Compound	System	Theory	Remark	Result
initially bare rutile GeO2(110), after replacing 0.9 O per nm² by S	cell area 1.07 nm²	r2SCAN+rVV10	sensitive to the slab's thickness	mean Bader charge of added S bonded to 2 Ge -0.77 e; average S–Ge bond length of added S bonded to 2 Ge 2.218 Å
Mo(211) surface carrying 16.5 adsorbed nitrogen atoms per nm², with no termination before adsorption	cell area 0.97 nm²	r2SCAN+rVV10	a rebuilt layer, which a real surface needn't reach; its electronic state is in doubt; r2SCAN+rVV10's magnetism here may be an artefact	avg. Bader charge of added N (bonded to 5 Mo, ≥1 of them > 0.6 Å above it) -1.44 e; average d(N–Mo) (added N bound to 5 Mo, one or more of which sit over 0.6 Å above it) 2.084 Å
β-Si3N4(10-10) with 4.5 NH2 and 4.5 NH per nm², after adsorbing 4.5 HCl per nm²	1.32 nm² cell	r2SCAN+rVV10	-	mean Bader charge of added H bonded to 1 N 0.46 e; average H–N bond length of added H bonded to 1 N 1.028 Å
I-for-H exchanged 4H-SiC(0001̄) (6.1 per nm²) starting from one H on every top C	cell area 0.98 nm²	r2SCAN+rVV10	on the hexagonally stacked one of this polytype's two terraces	mean Bader charge of added I bonded to 1 C 0.04 e; average I–C bond length of added I bonded to 1 C 2.202 Å
initially bare tetragonal SrTiO3(001), TiO2-ended, after adsorbing 7.4 HCl per nm²	1.21 nm² cell	r2SCAN+rVV10	a rebuilt layer, which a real surface needn't reach	average Bader charge on added Cl atoms bonded to 1 Sr and 1 Ti -0.70 e; mean Cl-Sr bond length for added Cl bonded to 1 Sr and 1 Ti 2.864 Å; mean Cl-Ti bond length for added Cl bonded to 1 Sr and 1 Ti 2.449 Å
initially bare hexagonal La2O3(0001), after adsorbing 11.6 HCl per nm²	1.20 nm² cell	r2SCAN+rVV10	a rebuilt layer, which a real surface needn't reach	mean Bader charge of added Cl bonded to 2 La -0.76 e; average Cl–La bond length of added Cl bonded to 2 La 2.953 Å